| Crystal | Case | Functional | Interlayer binding energy of the bilayer [J m⁻²] |
|---|---|---|---|
| GaSe | isolated sheet, double layer, interlayer rotation 180°, Se over a subsurface Se site | rev-vdW-DF2 | 0.232 |